Computed values

Within HSE06, substitutional carbon on the oxygen site (C_O) in MgO (in its lowest form at each charge) (remark: the supercell may bias an open shell's anisotropy; not checked against measurements) is found to have a transition level above the valence band top at a hydrostatic volume change of -1.5% (-1/-2) of 4.950 eV, a transition level above the valence band top at a hydrostatic volume change of +1.5% (-1/-2) of 4.758 eV, a transition level above the valence band top at -2% biaxial strain in the (001) plane in the most favourable orientation (-1/-2) of 4.961 eV, a transition level above the valence band top at +2% biaxial strain in the (001) plane in the most favourable orientation (-1/-2) of 4.636 eV, a transition level above the valence band top at -1% strain under uniaxial stress along [110] in the most favourable orientation (-1/-2) of 4.887 eV and a transition level above the valence band top at +1% strain under uniaxial stress along [110] in the most favourable orientation (-1/-2) of 4.788 eV. Magnesium at a substitutional site (Mg_Si) in Si (in its lowest form at each charge) was studied in HSE06, where its transition level above the valence band top at a hydrostatic volume change of -1.5% (-1/-2) equals 0.782 eV, its transition level above the valence band top at a hydrostatic volume change of +1.5% (-1/-2) equals 0.789 eV, its transition level above the valence band top at -2% biaxial strain in the (001) plane in the most favourable orientation (-1/-2) equals 0.732 eV, its transition level above the valence band top at +2% biaxial strain in the (001) plane in the most favourable orientation (-1/-2) equals 0.651 eV, its transition level above the valence band top at -1% strain under uniaxial stress along [110] in the most favourable orientation (-1/-2) equals 0.745 eV and its transition level above the valence band top at +1% strain under uniaxial stress along [110] in the most favourable orientation (-1/-2) equals 0.771 eV. Within HSE06, a lithium–lithium defect pair (Li_Ga–Li_Ga) in monoclinic Ga2O3 (in its lowest form at each charge) (remark: the supercell may bias an open shell's anisotropy; not checked against measurements) is found to have a transition level above the valence band top at a hydrostatic volume change of -1.5% (0/-1) of 2.050 eV, a transition level above the valence band top at a hydrostatic volume change of +1.5% (0/-1) of 2.083 eV, a transition level above the valence band top at -2% biaxial strain in the (001) plane (0/-1) of 1.941 eV, a transition level above the valence band top at +2% biaxial strain in the (001) plane (0/-1) of 2.083 eV, a transition level above the valence band top at -1% strain under uniaxial stress along [100] (0/-1) of 2.017 eV and a transition level above the valence band top at +1% strain under uniaxial stress along [100] (0/-1) of 2.112 eV. Ge on Al's site next to O on N's site in wurtzite AlN in P63mc (in its lowest form at each charge) was studied in HSE06 (remark: not checked against measurements), where its transition level above the valence band top at a hydrostatic volume change of -1.5% (0/-2) equals 5.430 eV, its transition level above the valence band top at a hydrostatic volume change of +1.5% (0/-2) equals 5.276 eV, its transition level above the valence band top at -2% biaxial strain in the (001) plane (0/-2) equals 5.571 eV, its transition level above the valence band top at +2% biaxial strain in the (001) plane (0/-2) equals 5.098 eV, its transition level above the valence band top at -1% strain under uniaxial stress along [100] in the most favourable orientation (0/-2) equals 5.407 eV and its transition level above the valence band top at +1% strain under uniaxial stress along [100] in the most favourable orientation (0/-2) equals 5.310 eV. A silicon–hydrogen defect pair (Si_Hf–H_i) in HfO2 in Pca2_1, No. 29 (in its lowest form at each charge) was studied in HSE06 (remark: not checked against measurements), where its transition level above the valence band top at a hydrostatic volume change of -1.5% (+1/-1) equals 3.755 eV, its transition level above the valence band top at a hydrostatic volume change of +1.5% (+1/-1) equals 3.580 eV, its transition level above the valence band top at -2% biaxial strain in the (001) plane (+1/-1) equals 3.837 eV, its transition level above the valence band top at +2% biaxial strain in the (001) plane (+1/-1) equals 3.532 eV, its transition level above the valence band top at -1% strain under uniaxial stress along [100] (+1/-1) equals 3.620 eV and its transition level above the valence band top at +1% strain under uniaxial stress along [100] (+1/-1) equals 3.711 eV. Substitutional bismuth on the hafnium site (Bi_Hf) in zircon-type HfSiO4 (in its lowest form at each charge) was studied in HSE06 (remark: the supercell may bias an open shell's anisotropy; not checked against measurements), where its transition level above the valence band top at a hydrostatic volume change of -1.5% (+1/0) equals 2.007 eV, its transition level above the valence band top at a hydrostatic volume change of +1.5% (+1/0) equals 1.728 eV, its transition level above the valence band top at -2% biaxial strain in the (001) plane (+1/0) equals 2.158 eV, its transition level above the valence band top at +2% biaxial strain in the (001) plane (+1/0) equals 1.599 eV, its transition level above the valence band top at -1% strain under uniaxial stress along [100] (+1/0) equals 1.932 eV and its transition level above the valence band top at +1% strain under uniaxial stress along [100] (+1/0) equals 1.801 eV. Within HSE06, Sn on As's site in zinc-blende GaAs in F-43m (in its lowest form at each charge) is found to have a transition level above the valence band top at a hydrostatic volume change of -1.5% (0/-1) of 0.209 eV, a transition level above the valence band top at a hydrostatic volume change of +1.5% (0/-1) of 0.209 eV, a transition level above the valence band top at -2% biaxial strain in the (001) plane in the most favourable orientation (0/-1) of 0.191 eV, a transition level above the valence band top at +2% biaxial strain in the (001) plane in the most favourable orientation (0/-1) of 0.126 eV, a transition level above the valence band top at -1% strain under uniaxial stress along [110] in the most favourable orientation (0/-1) of 0.190 eV and a transition level above the valence band top at +1% strain under uniaxial stress along [110] in the most favourable orientation (0/-1) of 0.194 eV. Within HSE06, a lithium–silicon defect pair (Li_Zn–Si_Ga) in InGaZnO4 in P2/m, No. 10 (with its cations ordered, in its lowest form at each charge) (remark: the supercell may bias an open shell's anisotropy; not checked against measurements) is found to have a transition level above the valence band top at a hydrostatic volume change of -1.5% (+1/0) of 0.377 eV, a transition level above the valence band top at a hydrostatic volume change of +1.5% (+1/0) of 0.495 eV, a transition level above the valence band top at -2% biaxial strain in the (001) plane (+1/0) of 0.598 eV, a transition level above the valence band top at +2% biaxial strain in the (001) plane (+1/0) of 0.267 eV, a transition level above the valence band top at -1% strain under uniaxial stress along [100] (+1/0) of 0.451 eV and a transition level above the valence band top at +1% strain under uniaxial stress along [100] (+1/0) of 0.424 eV. A vacant oxygen site (Va_O) in theta-Al2O3 (in its lowest form at each charge) was studied in HSE06 (remark: its two charges lie on unlike sites or axes; not checked against measurements), where its transition level above the valence band top at a hydrostatic volume change of -1.5% (+2/0) equals 3.278 eV, its transition level above the valence band top at a hydrostatic volume change of +1.5% (+2/0) equals 3.349 eV, its transition level above the valence band top at -2% biaxial strain in the (001) plane (+2/0) equals 3.348 eV, its transition level above the valence band top at +2% biaxial strain in the (001) plane (+2/0) equals 3.316 eV, its transition level above the valence band top at -1% strain under uniaxial stress along [100] (+2/0) equals 3.344 eV and its transition level above the valence band top at +1% strain under uniaxial stress along [100] (+2/0) equals 3.285 eV. Cl on O's site in monoclinic ZrO2 in P21/c (in its lowest form at each charge) was studied in HSE06 (remark: the supercell may bias an open shell's anisotropy; not checked against measurements), where its transition level above the valence band top at a hydrostatic volume change of -1.5% (0/-1) equals 5.160 eV, its transition level above the valence band top at a hydrostatic volume change of +1.5% (0/-1) equals 5.116 eV, its transition level above the valence band top at -2% biaxial strain in the (001) plane (0/-1) equals 5.295 eV, its transition level above the valence band top at +2% biaxial strain in the (001) plane (0/-1) equals 5.008 eV, its transition level above the valence band top at -1% strain under uniaxial stress along [100] (0/-1) equals 5.166 eV and its transition level above the valence band top at +1% strain under uniaxial stress along [100] (0/-1) equals 5.089 eV. Within HSE06, a boron-vacancy complex (B_C–Va_C) in diamond (C) (in its lowest form at each charge) is found to have a transition level above the valence band top at a hydrostatic volume change of -1.5% (+1/0) of 0.838 eV, a transition level above the valence band top at a hydrostatic volume change of +1.5% (+1/0) of 0.842 eV, a transition level above the valence band top at +2% biaxial strain in the (001) plane in the most favourable orientation (+1/0) of 0.524 eV, a transition level above the valence band top at -1% strain under uniaxial stress along [110] in the most favourable orientation (+1/0) of 0.761 eV and a transition level above the valence band top at +1% strain under uniaxial stress along [110] in the most favourable orientation (+1/0) of 0.721 eV. Within HSE06, As on Si's site next to a vacancy of C in 4H-SiC in P63mc (in its lowest form at each charge) (remark: not checked against measurements) is found to have a transition level above the valence band top at a hydrostatic volume change of -1.5% (0/-1) of 2.421 eV, a transition level above the valence band top at a hydrostatic volume change of +1.5% (0/-1) of 2.426 eV, a transition level above the valence band top at -1% strain under uniaxial stress along [100] in the most favourable orientation (0/-1) of 2.378 eV and a transition level above the valence band top at +1% strain under uniaxial stress along [100] in the most favourable orientation (0/-1) of 2.352 eV. A tungsten interstitial (W_i) in GaN (in its lowest form at each charge) was studied in HSE06 (remark: not checked against measurements), where its transition level above the valence band top at a hydrostatic volume change of -1.5% (+4/+3) equals 1.002 eV, its transition level above the valence band top at a hydrostatic volume change of +1.5% (+4/+3) equals 1.034 eV, its transition level above the valence band top at +2% biaxial strain in the (001) plane (+4/+3) equals 1.097 eV, its transition level above the valence band top at -1% strain under uniaxial stress along [100] in the most favourable orientation (+4/+3) equals 0.952 eV and its transition level above the valence band top at +1% strain under uniaxial stress along [100] in the most favourable orientation (+4/+3) equals 1.014 eV. Within HSE06, vanadium (V, which isn't a vacancy) on La's site in hexagonal La2O3 in P-3m1 (in its lowest form at each charge) (remark: the supercell may bias an open shell's anisotropy; not checked against measurements) is found to have a transition level above the valence band top at a hydrostatic volume change of -1.5% (+2/+1) of 2.424 eV, a transition level above the valence band top at a hydrostatic volume change of +1.5% (+2/+1) of 2.567 eV, a transition level above the valence band top at -2% biaxial strain in the (001) plane (+2/+1) of 2.444 eV, a transition level above the valence band top at +2% biaxial strain in the (001) plane (+2/+1) of 2.482 eV, a transition level above the valence band top at -1% strain under uniaxial stress along [100] in the most favourable orientation (+2/+1) of 2.453 eV and a transition level above the valence band top at +1% strain under uniaxial stress along [100] in the most favourable orientation (+2/+1) of 2.475 eV. A vacant oxygen site (Va_O) in cubic Sc2O3 (in its lowest form at each charge) was studied in HSE06 (remark: the supercell may bias an open shell's anisotropy; not checked against measurements), where its transition level above the valence band top at a hydrostatic volume change of -1.5% (+2/+1) equals 3.408 eV, its transition level above the valence band top at a hydrostatic volume change of +1.5% (+2/+1) equals 3.494 eV, its transition level above the valence band top at -2% biaxial strain in the (001) plane in the most favourable orientation (+2/+1) equals 3.341 eV, its transition level above the valence band top at +2% biaxial strain in the (001) plane in the most favourable orientation (+2/+1) equals 3.440 eV, its transition level above the valence band top at -1% strain under uniaxial stress along [110] in the most favourable orientation (+2/+1) equals 3.442 eV and its transition level above the valence band top at +1% strain under uniaxial stress along [110] in the most favourable orientation (+2/+1) equals 3.461 eV. Within HSE06, a silver interstitial (Ag_i) in β-Si3N4 (in its lowest form at each charge) (remark: the supercell may bias an open shell's anisotropy; not checked against measurements) is found to have a transition level above the valence band top at a hydrostatic volume change of -1.5% (0/-1) of 4.682 eV, a transition level above the valence band top at a hydrostatic volume change of +1.5% (0/-1) of 4.676 eV, a transition level above the valence band top at -2% biaxial strain in the (001) plane (0/-1) of 4.581 eV, a transition level above the valence band top at +2% biaxial strain in the (001) plane (0/-1) of 4.745 eV, a transition level above the valence band top at -1% strain under uniaxial stress along [100] in the most favourable orientation (0/-1) of 4.622 eV and a transition level above the valence band top at +1% strain under uniaxial stress along [100] in the most favourable orientation (0/-1) of 4.614 eV. Within HSE06, substitutional fluorine on the oxygen site (F_O) in ordered Hf0.5Zr0.5O2 in Pc, No. 7 (an ordered alloy, in its lowest form at each charge) (remark: the supercell may bias an open shell's anisotropy; not checked against measurements) is found to have a transition level above the valence band top at a hydrostatic volume change of -1.5% (0/-1) of 5.370 eV, a transition level above the valence band top at a hydrostatic volume change of +1.5% (0/-1) of 5.294 eV, a transition level above the valence band top at -1% strain under uniaxial stress along [100] (0/-1) of 5.318 eV and a transition level above the valence band top at +1% strain under uniaxial stress along [100] (0/-1) of 5.348 eV. A vacancy of Ca next to interstitial H in CaF2 in Fm-3m (in its lowest form at each charge) was studied in HSE06 (remark: the supercell may bias an open shell's anisotropy; not checked against measurements), where its transition level above the valence band top at a hydrostatic volume change of -1.5% (0/-1) equals 1.509 eV, its transition level above the valence band top at a hydrostatic volume change of +1.5% (0/-1) equals 1.438 eV, its transition level above the valence band top at -2% biaxial strain in the (001) plane in the most favourable orientation (0/-1) equals 1.542 eV, its transition level above the valence band top at +2% biaxial strain in the (001) plane in the most favourable orientation (0/-1) equals 1.390 eV, its transition level above the valence band top at -1% strain under uniaxial stress along [110] in the most favourable orientation (0/-1) equals 1.483 eV and its transition level above the valence band top at +1% strain under uniaxial stress along [110] in the most favourable orientation (0/-1) equals 1.460 eV. An arsenic-on-boron antisite (As_B) in cubic BAs in F-43m, No. 216 (in its lowest form at each charge) was studied in HSE06 (remark: not checked against measurements), where its transition level above the valence band top at a hydrostatic volume change of -1.5% (+1/0) equals 1.274 eV, its transition level above the valence band top at a hydrostatic volume change of +1.5% (+1/0) equals 1.269 eV, its transition level above the valence band top at -2% biaxial strain in the (001) plane (+1/0) equals 1.144 eV, its transition level above the valence band top at +2% biaxial strain in the (001) plane (+1/0) equals 1.049 eV, its transition level above the valence band top at -1% strain under uniaxial stress along [110] (+1/0) equals 1.191 eV and its transition level above the valence band top at +1% strain under uniaxial stress along [110] (+1/0) equals 1.202 eV. Within HSE06, an aluminum–nitrogen defect pair (Al_Ti–N_O) in anatase TiO2 in I4_1/amd, No. 141 (in its lowest form at each charge) (remark: the pair may not be bound; the supercell may bias an open shell's anisotropy; not checked against measurements) is found to have a transition level above the valence band top at a hydrostatic volume change of -1.5% (+1/-2) of 2.351 eV, a transition level above the valence band top at -2% biaxial strain in the (001) plane (+1/-2) of 2.521 eV and a transition level above the valence band top at -1% strain under uniaxial stress along [100] in the most favourable orientation (+1/-2) of 2.448 eV. Substitutional arsenic on the oxygen site (As_O) in alpha-quartz SiO2 (in its lowest form at each charge) was studied in HSE06 (remark: the supercell may bias an open shell's anisotropy; not checked against measurements), where its transition level above the valence band top at a hydrostatic volume change of -1.5% (0/-1) equals 5.133 eV, its transition level above the valence band top at a hydrostatic volume change of +1.5% (0/-1) equals 5.090 eV, its transition level above the valence band top at -2% biaxial strain in the (001) plane (0/-1) equals 5.169 eV, its transition level above the valence band top at +2% biaxial strain in the (001) plane (0/-1) equals 5.011 eV, its transition level above the valence band top at -1% strain under uniaxial stress along [100] in the most favourable orientation (0/-1) equals 5.137 eV and its transition level above the valence band top at +1% strain under uniaxial stress along [100] in the most favourable orientation (0/-1) equals 5.098 eV. Within HSE06, N on O's site in bixbyite In2O3 in Ia-3 (in its lowest form at each charge) (remark: the supercell may bias an open shell's anisotropy; not checked against measurements) is found to have a transition level above the valence band top at a hydrostatic volume change of -1.5% (+2/0) of 1.463 eV, a transition level above the valence band top at a hydrostatic volume change of +1.5% (+2/0) of 1.534 eV, a transition level above the valence band top at +2% biaxial strain in the (001) plane in the most favourable orientation (+2/0) of 1.544 eV, a transition level above the valence band top at -1% strain under uniaxial stress along [110] in the most favourable orientation (+2/0) of 1.510 eV and a transition level above the valence band top at +1% strain under uniaxial stress along [110] in the most favourable orientation (+2/0) of 1.505 eV. A vacant zinc site (Va_Zn) in ZnO (in its lowest form at each charge) was studied in HSE06 (remark: not checked against measurements), where its transition level above the valence band top at a hydrostatic volume change of -1.5% (0/-1) equals 0.753 eV, its transition level above the valence band top at a hydrostatic volume change of +1.5% (0/-1) equals 0.804 eV, its transition level above the valence band top at -2% biaxial strain in the (001) plane (0/-1) equals 0.738 eV, its transition level above the valence band top at +2% biaxial strain in the (001) plane (0/-1) equals 0.817 eV, its transition level above the valence band top at -1% strain under uniaxial stress along [100] in the most favourable orientation (0/-1) equals 0.756 eV and its transition level above the valence band top at +1% strain under uniaxial stress along [100] in the most favourable orientation (0/-1) equals 0.769 eV. A vacancy of O in Si2N2O in Cmc21 (in its lowest form at each charge) was studied in HSE06 (remark: the supercell may bias an open shell's anisotropy; not checked against measurements), where its transition level above the valence band top at a hydrostatic volume change of -1.5% (0/-1) equals 5.776 eV, its transition level above the valence band top at a hydrostatic volume change of +1.5% (0/-1) equals 5.679 eV, its transition level above the valence band top at -2% biaxial strain in the (001) plane (0/-1) equals 5.889 eV, its transition level above the valence band top at -1% strain under uniaxial stress along [100] (0/-1) equals 5.749 eV and its transition level above the valence band top at +1% strain under uniaxial stress along [100] (0/-1) equals 5.685 eV. Substitutional zinc on the copper site (Zn_Cu) in cuprite (Cu2O) (in its lowest form at each charge) was studied in HSE06 (remark: the supercell may bias an open shell's anisotropy; a charge isn't stable at this strain; not checked against measurements), where its transition level above the valence band top at a hydrostatic volume change of -1.5% (0/-1) equals 2.011 eV, its transition level above the valence band top at a hydrostatic volume change of +1.5% (0/-1) equals 1.988 eV, its transition level above the valence band top at -2% biaxial strain in the (001) plane in the most favourable orientation (0/-1) equals 1.937 eV, its transition level above the valence band top at +2% biaxial strain in the (001) plane in the most favourable orientation (0/-1) equals 1.877 eV, its transition level above the valence band top at -1% strain under uniaxial stress along [110] in the most favourable orientation (0/-1) equals 1.982 eV and its transition level above the valence band top at +1% strain under uniaxial stress along [110] in the most favourable orientation (0/-1) equals 1.977 eV. Oxygen at a substitutional site (O_Ge) in Ge (in its lowest form at each charge) was studied in HSE06, where its transition level above the valence band top at a hydrostatic volume change of -1.5% (0/-1) equals 0.346 eV, its transition level above the valence band top at a hydrostatic volume change of +1.5% (0/-1) equals 0.305 eV, its transition level above the valence band top at -2% biaxial strain in the (001) plane in the most favourable orientation (0/-1) equals 0.354 eV, its transition level above the valence band top at +2% biaxial strain in the (001) plane in the most favourable orientation (0/-1) equals 0.145 eV, its transition level above the valence band top at -1% strain under uniaxial stress along [110] in the most favourable orientation (0/-1) equals 0.260 eV and its transition level above the valence band top at +1% strain under uniaxial stress along [110] in the most favourable orientation (0/-1) equals 0.280 eV.